Simulation summary

- As2SO2 [C2, no. 5]: PBEsol+D3(BJ) (remark: doubtful: it includes the strain energy of another functional's geometry) As2O3–As2S3 mixing energy (C2 endmembers as reference) 64.18 meV/atom